We ran r²SCAN on a Hf atom (bonded to 7 O at 2.05 to 2.23 Å; 5.1 Å into the monoclinic HfO2(010) from the electrode's outer plane) in a stack of monoclinic HfO2(010) between Mo(110) electrodes (remark: one small model of the interface) and found that its topological (Bader) charge of Hf in the ground state is 2.73 e.
When the Σ19 (331)[1-10] symmetric tilt grain boundary in rock-salt TiN is calculated with r²SCAN, the largest interstitial void radius, measured to the nearest nucleus is 1.98 Å.